Computed values

Within PBEsol, a neutral Ni vacancy (V_Ni) in TiCo2NiSi5 (P3m1) (cell size N_atoms = 36) is found to have a density of states within about 0.4 eV of the Fermi level of 0.402 states/eV per atom. Within LDA, Ti2V11 (R-3m) is found to have a density of states within about 0.4 eV of the Fermi level of 1.318 states/eV per atom. Substitutional Cl on the Se site (Cl_Se) in La2PtSe (R-3m) (1-in-7 replacement) was studied in r²SCAN, where its density of states within about 0.4 eV of the Fermi level equals 0.700 states/eV per atom. W2Rh9Zn (P4/mmm) was studied in PBEsol, where its density of states within about 0.4 eV of the Fermi level equals 0.765 states/eV per atom, its shear modulus (Hill average) equals 149.9 GPa, its Young's modulus (Hill average) equals 381.6 GPa, its elastic constant C11 equals 442.0 GPa, its elastic constant C12 equals 202.3 GPa and its elastic constant C13 equals 207.9 GPa. Within r²SCAN, Co4PdPt4Ni4 (I4/m) is found to have a density of states within about 0.4 eV of the Fermi level of 0.835 states/eV per atom, a spin polarisation near the Fermi level of -65.18 % and a largest spin moment on one atom of 2.075 μB. Substitutional Bi on the Ta site (Bi_Ta) in CuAl2-type Ta2Ni (1-in-16 replacement) was studied in HSE06, where its density of states within about 0.4 eV of the Fermi level equals 0.612 states/eV per atom. Substitutional Ta on the Nb site (Ta_Nb) in PbNbF6 (Fm-3m) (1-in-4 replacement) was studied in PBEsol, where its density of states within about 0.4 eV of the Fermi level equals 1.008 states/eV per atom. Within HSE06, TiIr7 (Fm-3m) is found to have a density of states within about 0.4 eV of the Fermi level of 0.531 states/eV per atom. TaWN (P4/nmm) was studied in HSE06, where its density of states within about 0.4 eV of the Fermi level equals 0.205 states/eV per atom. A neutral Ni-on-Pd antisite (Ni_Pd) in PdNi7 (Fm-3m) (cell size N_atoms = 32) was studied in HSE12s (remark: doubtful: the run may have ended in a false, metastable or unconverged electronic or spin state), where its density of states within about 0.4 eV of the Fermi level equals 0.257 states/eV per atom, its spin polarisation near the Fermi level equals -24.85 %, its net spin moment of the cell equals 30.14 μB and its largest spin moment on one atom equals 1.241 μB. Within r²SCAN, a neutral interstitial N atom (N_i) in Nb8Pd (I4/mmm) (cell size N_atoms = 27) is found to have a density of states within about 0.4 eV of the Fermi level of 0.818 states/eV per atom. A neutral Rh vacancy (V_Rh) (5-fold site) in Sr2Rh3PdGe4 (P-4m2) (cell size N_atoms = 30) was studied in r2SCAN+SOC, where its density of states within about 0.4 eV of the Fermi level equals 0.568 states/eV per atom. As substituting for Ge in CaYPd5Ge2 (P4/mmm) (1 in 8) was studied in r2SCAN+SOC, where its density of states within about 0.4 eV of the Fermi level equals 0.438 states/eV per atom. Substitutional Sn on the Ta site (Sn_Ta) in tantalum disilicide (P3112) (1-in-9 replacement) was studied in r²SCAN, where its density of states within about 0.4 eV of the Fermi level equals 0.298 states/eV per atom. Within HISS, In substituting for Au (site 1 of 2) in Au3Ag (I4/mmm) (1 in 24) is found to have a density of states within about 0.4 eV of the Fermi level of 0.227 states/eV per atom. A neutral Te vacancy (V_Te) (site 1 of 2) in ordered AgSn0.5Ge0.5Te2 (Fmm2) (cell size N_atoms = 32) was studied in r²SCAN, where its density of states within about 0.4 eV of the Fermi level equals 0.115 states/eV per atom.